According to SevenNet-l3i5 (machine-learned potential), wurtzite AlSb (-0.5% biaxial strain in the (11-20) plane) has an energy difference ΔE with respect to the unstrained lattice of 0.338 meV atom⁻¹ and a mean in-plane stress σ$_∥$ (positive = tensile) of -0.360 GPa.

At the MACE-MPA-0 (machine-learned potential) level, Mo$_3$P (I-42m, no. 121) (+1.6% uniaxial strain along [100], other dimensions held) shows an energy difference ΔE with respect to the unstrained lattice of 3.337 meV atom⁻¹ and a stress along the uniaxial loading direction (positive for tension) of 4.526 GPa.

At the PBE level, cubic Ag$_2$O (Pn-3m, no. 224) (-2.4% biaxial strain in the (001) plane, other dimensions held) shows an energy difference ΔE with respect to the unstrained lattice of 10.11 meV atom⁻¹ and a mean in-plane stress σ$_∥$ (positive = tensile) of -3.841 GPa.

At the PBEsol level, a sheet of ordered WS$_{1.5}$Se$_{0.5}$ (+0.75% biaxial strain in its plane) shows an energy difference ΔE with respect to the unstrained lattice of 1.590 meV atom⁻¹ and a mean in-plane 2D stress (positive = tensile) of 1.292 N/m.

At the PET-OMAD-S+D3(BJ) (machine-learned potential) level, NaCl-type MgTe (+1.5% biaxial strain in the (001) plane) shows an energy difference ΔE with respect to the unstrained lattice of 4.115 meV atom⁻¹ and a mean in-plane stress σ$_∥$ (positive = tensile) of 1.710 GPa.

According to PBEsol, ScIn2GaO6 (R3) (-1% uniaxial strain along [1-100]) has an energy difference ΔE with respect to the unstrained lattice of 0.797 meV atom⁻¹ and a stress along the uniaxial loading direction (positive for tension) of -2.053 GPa.

At the SevenNet-l3i5+D3(BJ) (machine-learned potential) level, Ti$_2$Si$_3$C$_5$ (R3m, no. 160) (+1.6% uniaxial strain along [1-100]) shows an energy difference ΔE with respect to the unstrained lattice of 2.001 meV atom⁻¹ and a stress along the uniaxial loading direction (positive for tension) of 3.604 GPa.

At the PBEsol level, Cd3Se2Te (P3m1) (+3.6% shear strain between [1-100] and [11-20]) shows an energy difference ΔE with respect to the unstrained lattice of 1.985 meV atom⁻¹ and a shear stress of 0.597 GPa.

According to PBEsol, GeSiC (Imm2, no. 44) (+2% biaxial strain in the (001) plane) (remark: doubtful) has an energy difference ΔE with respect to the unstrained lattice of 7.126 meV atom⁻¹.

At the SevenNet-l3i5+D3(BJ) (machine-learned potential) level, NiSi3P4 (I-42m) (+0.75% biaxial strain in the (110) plane) shows an energy difference ΔE with respect to the unstrained lattice of 0.726 meV atom⁻¹ and a mean in-plane stress σ$_∥$ (positive = tensile) of 0.916 GPa.

According to LDA, Ge$_5$Si (P-3m1, no. 164) (-3% biaxial strain in the (0001) plane, other dimensions held) has an energy difference ΔE with respect to the unstrained lattice of 26.83 meV atom⁻¹ and a mean in-plane stress σ$_∥$ (positive = tensile) of -7.062 GPa.

At the r2SCAN level, SiO$_2$ (I4/mmm, no. 139) (-2% uniaxial strain along [100]) shows an energy difference ΔE with respect to the unstrained lattice of 0.111 meV atom⁻¹ and a stress along the uniaxial loading direction (positive for tension) of -0.128 GPa.

At the MACE-MPA-0 (machine-learned potential) level, trigonal Ti$_2$C (R-3m, no. 166) (-0.5% biaxial strain in the (10-10) plane) shows an energy difference ΔE with respect to the unstrained lattice of 0.590 meV atom⁻¹ and a mean in-plane stress σ$_∥$ (positive = tensile) of -1.436 GPa.

According to LAK, ordered In$_{0.5}$Ga$_{0.5}$Sb (P3m1, no. 156) (-3% biaxial strain in the (10-10) plane) has an energy difference ΔE with respect to the unstrained lattice of 16.79 meV atom⁻¹ and a mean in-plane stress σ$_∥$ (positive = tensile) of -2.889 GPa.

According to LDA, a sheet of PdSeO$_3$ (+3% biaxial strain in its plane) (remark: doubtful: it includes the strain energy of another functional's geometry) has an energy difference ΔE with respect to the unstrained lattice of 6.260 meV atom⁻¹.

According to PET-OMat-S (machine-learned potential), GaBP2 (R3m) (-0.8% biaxial strain in the (0001) plane) has an energy difference ΔE with respect to the unstrained lattice of 1.428 meV atom⁻¹ and a mean in-plane stress σ$_∥$ (positive = tensile) of -1.778 GPa.

At the MACE-MPA-0+D3(BJ) (machine-learned potential) level, As$_2$Se$_3$ (C2/m, no. 12) (+3% biaxial strain in the (100) plane) shows an energy difference ΔE with respect to the unstrained lattice of 8.782 meV atom⁻¹ and a mean in-plane stress σ$_∥$ (positive = tensile) of 1.835 GPa.

According to PBE, La$_4$BiSb$_3$ (Pm-3m, no. 221) (-2.25% uniaxial strain along [001]) has an energy difference ΔE with respect to the unstrained lattice of 6.821 meV atom⁻¹ and a stress along the uniaxial loading direction (positive for tension) of -2.853 GPa.

At the PET-MAD-S 1.6 (machine-learned potential) level, monoclinic Sr$_2$ZnWO$_6$ (+0.75% uniaxial strain along [010]) shows an energy difference ΔE with respect to the unstrained lattice of 0.351 meV atom⁻¹ and a stress along the uniaxial loading direction (positive for tension) of 1.217 GPa.

At the PET-MAD-S 1.6 (machine-learned potential) level, MgGeN$_2$ (P3m1, no. 156) (-0.5% biaxial strain in the (0001) plane) shows an energy difference ΔE with respect to the unstrained lattice of 0.629 meV atom⁻¹ and a mean in-plane stress σ$_∥$ (positive = tensile) of -1.702 GPa.

According to MACE-MPA-0 (machine-learned potential), ZrTi$_3$Si$_3$Ge (Pm, no. 6) (+2.4% biaxial strain in the (001) plane, other dimensions held) has an energy difference ΔE with respect to the unstrained lattice of 18.51 meV atom⁻¹ and a mean in-plane stress σ$_∥$ (positive = tensile) of 7.368 GPa.

According to LDA, GaBPSb (P3m1, no. 156) (+1.6% biaxial strain in the (10-10) plane, other dimensions held) has an energy difference ΔE with respect to the unstrained lattice of 7.137 meV atom⁻¹ and a mean in-plane stress σ$_∥$ (positive = tensile) of 3.737 GPa.

According to PET-OMat-S+D3(BJ) (machine-learned potential), CuAu-ordered GaAs$_{0.5}$P$_{0.5}$ (-3% biaxial strain in the (001) plane) has an energy difference ΔE with respect to the unstrained lattice of 15.36 meV atom⁻¹ and a mean in-plane stress σ$_∥$ (positive = tensile) of -3.993 GPa.

At the SevenNet-l3i5 (machine-learned potential) level, Na$_2$TaNbO$_6$ (R3, no. 146) (-0.75% uniaxial strain along [0001]) shows an energy difference ΔE with respect to the unstrained lattice of 0.323 meV atom⁻¹ and a stress along the uniaxial loading direction (positive for tension) of -1.111 GPa.